{"formula": "near-interface Si dangling-bond defect backed by one Si and two O in SiO₂ on Si(001) (model 2)", "case": "0.9 Å into the amorphous SiO2 from interface 1, total charge -1, reaction: Si-H + H in a bond of the channel → bare Si + H2", "xc": "r2SCAN", "remark": "one path at one site in one model; the bonds that change differ from those named; an end point may not be fully relaxed; the same calculation in HSE06 missed its lab check", "energy of the initial state relative to the neutral dangling bond alone, H2 in the gas and an electron at the conduction edge of Si [eV]": 0.11, "energy of the transition state relative to the neutral dangling bond alone, H2 in the gas and an electron at the conduction edge of Si [eV]": 1.25, "energy of the final state relative to the neutral dangling bond alone, H2 in the gas and an electron at the conduction edge of Si [eV]": 0.99}